Calculated properties

Formula	Symmetry	Method	DOS near E_F (about ±0.2 eV) [states/eV per atom]	Degree of spin polarisation around E_F [%]	Maximum local spin moment [μB]
FeGa2S4	P-3m1	rev-vdW-DF2	0.612	-47.75	3.237